{"formula": "MgScNb2N4", "sg": "P2/m, monoclinic", "case": "neutral V_Sc defect, 32-atom cell, from the pure elements", "xc": "r²SCAN+SOC", "remark": "doubtful: it includes the strain energy of another functional's geometry", "formation energy [eV]": 4.22}